Simulation summary

isolated Ru adatom on Cu(111) whose top layer contains Au at a fraction of 1/4
functional: RPBE
remark: not checked against measurements; the added element's arrangement is assumed
adatom migration barrier for hopping in the most favourable direction: 0.324 eV